Computed values

We ran r2SCAN+U on ZnMnTi2O6 (R3, No. 146) and found that its K0 is 182 GPa.